Simulation summary

Mn substituting for Ru at the Σ5 (310)[001] symmetric tilt grain boundary in CsCl-type RuAl, 1.18 solute atoms per nm²
functional: r²SCAN
remark: not checked against measurements
segregation energy from the same sort of site in bulk RuAl (negative if bound) (most stable site): -0.40 eV